DFT results

Compound & Symmetry & System & Functional & Remark & Result \\
\hline
Sr4Ti3O10 & I4/mmm & K on Sr's site & the study of a defect (r2SCAN, against HSE06's band edges, with one trapped carrier's self-interaction removed) & - & defect formation enthalpy at mid-gap E_F under the growth conditions most favourable to the defect 0.37 eV \\
HoAu3(NO2)4(NO3)16 & P-1 & (011) facet & r2SCAN+rVV10 & may be polar & E_surf 0.29 J/m2 \\